Computed values

| Compound | Symmetry | Method | Result |
|---|---|---|---|
| LiNO3 | R-3c, no. 167 | r2SCAN | mean Bader charge (Li) 0.92 e; mean Bader charge (N) 0.92 e; mean Bader charge (O) -0.61 e |
| Pd7SnSb2As2 | I4/mmm, no. 139 | r2SCAN | mean Bader charge (Pd) -0.28 e; mean Bader charge (Sn) 0.84 e; mean Bader charge (Sb) 0.42 e; mean Bader charge (As) 0.14 e |
| SrAu3Al4 | P4/mmm, no. 123 | r2SCAN | mean Bader charge (Sr) 1.43 e; mean Bader charge (Au) -2.78 e; mean Bader charge (Al) 1.73 e |
| GdTiSbO6 | P312, no. 149 | r2SCAN | mean Bader charge (Gd) 2.30 e; mean Bader charge (Ti) 2.36 e; mean Bader charge (Sb) 3.07 e; mean Bader charge (O) -1.29 e |
| CrNi9Si2 | P4/mmm | r2SCAN | mean Bader charge (Cr) 0.87 e; mean Bader charge (Ni) -0.19 e; mean Bader charge (Si) 0.43 e |
| Sr7Sn3N2 | Cmmm, no. 65 | r2SCAN | mean Bader charge (Sr) 1.32 e; mean Bader charge (Sn) -1.74 e; mean Bader charge (N) -2.02 e |
| BaAm(PO4)2 | C2/c, no. 15 | r2SCAN | mean Bader charge (Ba) 1.73 e; mean Bader charge (Am) 2.51 e; mean Bader charge (P) 3.87 e; mean Bader charge (O) -1.50 e |
| Y3Fe8Al | R3m, no. 160 | r2SCAN | mean Bader charge (Y) 1.44 e; mean Bader charge (Fe) -0.56 e; mean Bader charge (Al) 0.19 e |